Simulation summary

At the DFT (r2SCAN) level, a Ge dangling bond (backed by three Ge) near the interface of HfO2 on Ge(001) (0.7 Å into the Ge from interface 2, the lower (001) face of Ge against HfO2, total charge 0, reaction: Ge-H + HF → Ge-F + H2) (remark: one path at one site in one model; an end point may not be fully relaxed; more than one step, with one saddle converged; HSE06 and r2SCAN have different tops; not checked against measurements) shows a transition-state energy relative to the isolated neutral passivated site and gas-phase HF of 0.59 eV.